{"compound": "WMo2S3Se3", "space_group": "P3m1", "system": "neutral molybdenum-site vacancy (next to 3 S and 3 Se), 36-atom host supercell, chemical potentials taken from the elemental phases", "method": "r2SCAN+D3(BJ)-ATM", "formation energy [eV]": 6.0}
{"compound": "In3GaSe4", "space_group": "Cm", "system": "Zn substituting for In (site 3 of 3), 1 in 12", "method": "vdW-DF3-opt2", "remark": "doubtful: it includes the strain energy of another functional's geometry", "substitutional energy [eV]": 0.4}